First-principles data

We ran TASK on CdAlNO [Pmc21] (on the lattice of ZnAlNO) (remark: doubtful) and found that its direction-averaged hole mass m_h (harmonic mean) is 0.974 m0. We ran r2SCAN+D3(BJ) on monoclinic C4H4N8O2 [#14] (+2.4% uniaxial strain along [001]) (remark: doubtful) and found that its direction-averaged hole mass m_h (harmonic mean) is 3.313 m0. When Ba3Hf2O7 [I4/mmm] is calculated with DFT-PBEsol (remark: doubtful), the direction-averaged hole mass m_h (harmonic mean) is 1.409 m0. When monoclinic Cd1 Mn1 Se2 [#8] is calculated with DFT-PBEsol (remark: doubtful), the direction-averaged hole mass m_h (harmonic mean) is 0.400 m0. When triclinic As1 I1 O1 [#2] is calculated with AK13 (remark: doubtful), the direction-averaged hole mass m_h (harmonic mean) is 1.585 m0. When GeCl2F3I [Cmce] (at 0.5 GPa) is calculated with r2SCAN+D3(BJ), the direction-averaged hole mass m_h (harmonic mean) is 1.350 m0. We ran DFT-PBEsol on monoclinic Ag3 Fr4 Na1 S4 [#12] (at 1 GPa) and found that its direction-averaged hole mass m_h (harmonic mean) is 1.030 m0. When monoclinic Al1 Ba2 P1 Si1 [#11] is calculated with DFT-r2SCAN, the direction-averaged hole mass m_h (harmonic mean) is 0.306 m0, the G_Hill is 15.37 GPa, the Hill Young's modulus E_H is 39.65 GPa, the Voigt-Reuss-Hill Poisson ratio ν_VRH is 0.290 and the polycrystalline longitudinal sound velocity is 3.761 km/s.